{"formula": "amorphous In-Ga-Zn oxide (In:Ga:Zn = 5:1:6)", "case": "O atom (bonded to 2 In and 2 Zn; 3.89 Å from the defect) at an O vacancy with one H 3.3 Å away (charge -1; as H on metal; the missing O was bonded to 2 In and 2 Zn; the metals nearest to the vacant site are In at 1.6 Å, Zn at 1.8 Å, Zn at 2.0 Å, Zn at 2.3 Å and Zn at 3.6 Å)", "xc": "LAK on r2SCAN geometries", "remark": "such values missed their lab check; a learned potential made the glass; it may ionize in a larger cell; metals trap two of the electrons, and in HSE06 such forms are almost never as stable as charge +1", "quadrupole coupling C_Q of ¹⁷O [MHz]": -1.87}
{"formula": "surface reaction HCOOH(ads) → HCO(ads) + OH(ads) on CO-covered Mo(321) (9.0 CO per nm²)", "case": "simulation cell of 1.11 nm² in the surface plane", "xc": "harmonic transition-state theory on RPBE//rev-vdW-DF2", "remark": "the layer rearranges into a higher form than its reference, and a lower one may exist; the layer has a lower arrangement that the search missed; the barrier may be too high, as the path starts above the reactants' lowest state; the search may have missed a lower arrangement of the layer", "log10 of the backward rate constant in s⁻¹ (300 °C, per site at unit coverages)": 1.7}
{"formula": "MgZnO2 (Pmc21) with Nb on 3.12% of the Mg sites (6.6×10²⁰ cm⁻³)", "case": "ordered alloy, periodic array of neutral dopants, at the undoped r2SCAN lattice, no spin-orbit coupling", "xc": "TASK on r2SCAN geometries", "remark": "not checked against measurements", "magnetic moment per dopant [μB]": 2.03, "magnetic moment on Nb [μB]": 1.58, "magnetic moment on Nb's neighbors [μB]": 0.01}
{"formula": "surface-hydroxylated (0001) α-Al2O3 (areal density of bridging OH = 15.3 nm⁻²)", "case": "C atom (in C8H17Cu2N2; bonded to 2 N and C) of the adsorbed product of the step O-H* + [Cu(iPr-amd)]2 → O-Cu2(iPr-amd)* + HiPr-amd (iPr-amd = N,N'-diisopropylacetamidinato), coverage 0.73 × 10¹⁴ cm⁻²", "xc": "PBEsol ΔSCF on r2SCAN+rVV10 geometries", "remark": "its lab check passed, but had no case like this; the product may have lower forms; less sure, as electrons probably drifted into a level that the hole pulls down", "core-level C 1s binding energy (from the vacuum level of the adsorbate-free surface, calibrated to one measured line) [eV]": 290.62}